Simulation summary

CNZr₂ (space group C2/m, #12) by RPBE -> DOS near EF (about ±0.2 eV) 0.261 states/eV per atom
Co₂Fe₅ (space group Fmmm, #69), Pt substituting for Co, biaxial ε∥ = +1.2% in (001) ({110} in cubic indices), 25% Pt by PBE -> lattice parameter a 2.871 angstrom, lattice parameter b 4.078 angstrom, unit-cell parameter c 28.44 angstrom, average distance from the impurity site to the 8 nearest atoms 2.549 angstrom, relative change in volume per atom 1.889 %
B₄Co₂FeNi (space group Amm2, #38), neutral N interstitial, 24-atom simulation cell, with respect to the elemental phases by PBEsol -> E_f 3.80 eV
Al₄Bi₂O₉ (space group Pbam, #55), neutral vacancy on the O sublattice (site 1 of 4), cell size N_atoms = 30 by PBEsol -> maximum host-atom displacement Δr_max 0.373 angstrom
Ti3NbN4 (space group R-3m) by LDA -> lattice parameter a 2.974 angstrom, unit-cell parameter c 29.47 angstrom, ρ 6.456 g/cm³, mean nearest-neighbor separation 2.098 angstrom, minimum atomic pair distance r_min 2.082 angstrom
Al₆Ni (112̄0) surface (space group R3̄m, #166), thickness t = 4.2 Å by r2SCAN -> work function 4.36 eV
Cd₂Mg₃S₃Se₃Zn (space group P31m, #157) by SevenNet-l3i5+D3(BJ) (machine-learned potential) -> B0 55 GPa
TaMoS4 (space group Pm), sheet, 1 layer by PBE+D3(BJ) -> mean nearest-neighbor separation 2.426 angstrom, z_max − z_min of the atomic positions 3.131 angstrom, lattice parameter a 3.246 angstrom, lattice parameter b 5.627 angstrom
Ga₂SeTe (space group P3m1, #156), Sb substituting for Se (site 3 of 4), 1 out of 12 by PBE+D3(BJ) (remark: doubtful) -> net spin magnetisation per cell 0.118 Bohr magnetons, maximum spin magnetic moment on a single atom 0.019 Bohr magnetons
Ga₃In₃SSe₂Te₃, ultrathin sheet by HSE06 (remark: doubtful: it includes the strain energy of another functional's geometry) -> mixing energy relative to isostructural InGaSeTe and InGaSTe sheets -2.021 meV per atom
GeNiPtSi (110) surface (space group P4mm, #99), thickness t = 4.7 Å by PBE (remark: doubtful: it includes the strain energy of another functional's geometry) -> surface energy γ 0.54 J m⁻²
Ba₂Cu₂LaO₈Ta (space group P4/mmm, #123), neutral Ta antisite on the Cu site, 28-atom simulation cell, with respect to the elemental phases by PET-OMAD-S (machine-learned potential) -> E_f -5.14 eV
O₈RuTi₂Zr (space group Immm, #71) by r2SCAN -> computed band gap Eg 0.00 eV
B1 InN (001) surface, thickness t = 14.0 Å by r2SCAN -> DOS near EF (about ±0.2 eV) 0.110 states/eV per atom
BiSbSnTe₄ (space group C2/m, #12), In substituting for Sn, 1 out of 6 by rVV10 -> computed E_LUMO − E_HOMO 0.000 eV
Al₂AsP (space group P4̄m2, #115) by HSE06 -> computed max. energy gap near EF 1.948 eV, computed E_LUMO − E_HOMO 1.948 eV